Calculated properties

Compound & Symmetry & Case & Functional & Remark & Energy cost of the most favourable interchange of two atoms of different species [eV] \\
\hline
Al1 Fe2 Y1 & No. 51 & - & r²SCAN & - & 0.84 \\
mitrofanovite Pt$_{3}$Te$_{4}$ & No. 166 & - & r²SCAN+rVV10 & - & 2.60 \\
As1 Ir1 Te1 & No. 198 & - & r²SCAN+rVV10 & - & 0.25 \\
Co3 Fe3 Si2 & No. 160 & - & r²SCAN & - & 0.00 \\
Ni13 Zn3 & No. 38 & - & r²SCAN & - & -0.15 \\
Ga1 Ni9 Y2 & No. 65 & - & r²SCAN & - & 0.06 \\
Bi2 Ni3 S2 & No. 199 & elements: metals & r²SCAN+rVV10 & another defect is cheaper & 3.26 \\
wolframite-type manganese molybdate & - & - & r²SCAN+U & - & 2.39 \\